1. interstitial H near the interface of SiO2 on relaxed Si0.5Ge0.5(001), 0.3 Å into the Si0.5Ge0.5 from interface 1, 2 Si neighbours at charge +1, 1 Si at charge -1: TASK (remark: one site in one model; the same calculation in HSE06 missed its lab check) U_eff = E(q+1) + E(q−1) − 2E(q) at q = 0 -0.44 eV
2. inward transport of F at the Al-terminated γ-TiAl(110) surface, indices of the four-atom cell, the most weakly bound atom of an adsorbed layer of 4.4 F atoms/nm² (3 per cell), with the others left on the surface, from its most stable site up to 2.15 Å deep to that 2.15 to 5 Å deep: BEEF-vdW on rescaled rev-vdW-DF2 geometries (remark: not checked against measurements; not the effective barrier, as the route passes a lower minimum that would trap the atom) energy of the saddle point relative to the starting site, without zero-point energy 0.55 eV